{"compound": "4H-SiC, doped with 10^20.1 cm⁻³ Al and 10^19 cm⁻³ N, grown at 1600 °C with anion share 0.7", "method": "VASP (PBEsol with hybrid band edges)", "log₁₀ of the hole density in cm⁻³": 16.85, "base-10 logarithm of the compensating charge per cubic centimeter": 18.74, "dopant supersaturation [eV]": 0.400}
{"compound": "NdMg2Ni", "space_group": "Cmcm, orthorhombic", "method": "r2SCAN, with faces that a learned potential relaxed and DFT didn't", "E_f (5 nm NP, from slabs relaxed by MLIP, not DFT) [eV atom⁻¹]": -0.010}
{"compound": "GaIn3Sb4 deformed to −2% strain", "method": "golden rule with model ε(q) on k·p from HSE with spin-orbit coupling, exact exchange interpolated by composition", "log₁₀ of the direct e-e-h Auger–Meitner coefficient Cn [cm⁶/s]": -26.75, "log10 of the direct hole Auger coefficient Cp [cm⁶/s]": -26.20}
{"compound": "LaNiGaGe2", "space_group": "I4mm, tetragonal", "method": "r²SCAN", "density [g/cm³]": 7.33, "formation energy with respect to competing phases [meV/atom]": 9, "cohesion energy [eV atom⁻¹]": 4.51, "DOS at the Fermi level [per eV per atom]": 0.37}
{"compound": "potassium hydrogen fluoride", "space_group": "Pnnm, orthorhombic", "system": "(001) face", "method": "r2SCAN+rVV10", "specific surface energy [J m⁻²]": 0.3}
{"compound": "MoC electrode on the HfO2/SiO2 bilayer (2.2 nm/1 nm) with 3 tantalum and 1 titanium atoms at the contact plane and 2 scandium atom(s) at the cap plane", "method": "VASP (PBE)", "transistor threshold voltage VTH [V]": -0.242, "common logarithm of the gate leakage current per unit area [A/cm²]": -4.81, "effective work function [eV]": 3.99}
{"compound": "(2/3 CN + 1/3 As)/3C-SiC(111) (C face)", "method": "Our DFT code (LDA)", "grafting reaction energy [eV per site]": 0.160, "ionization potential [eV]": 10.0, "electron affinity [eV]": 8.72}
{"compound": "cubic BN, doped with 10^17.1 cm⁻³ C, grown at 1000 °C with anion share 0.1", "method": "VASP (PBEsol)", "acceptor level measured from the valence-band edge [eV]": 0.549}
{"compound": "YCu2P2", "space_group": "P-3m1, trigonal", "method": "r²SCAN", "net spin moment [μ_B/atom]": 0.0}
{"compound": "niobium phosphide", "space_group": "Fm-3m, cubic", "system": "(100) face", "method": "r2SCAN+rVV10", "specific surface energy [J m⁻²]": 0.6}
{"compound": "LiSrPd4", "space_group": "Cmmm, orthorhombic", "method": "DFT-LDA", "compression modulus [GPa]": 92}
{"compound": "Ga-doped GeSi (30% Si, [Ga] = 10^19.15 cm⁻³) grown at 700 °C", "method": "VASP (PBEsol with hybrid band edges)", "log₁₀ of the hole density in cm⁻³": 19.15, "acceptor level measured from the valence-band edge [eV]": 0.0186}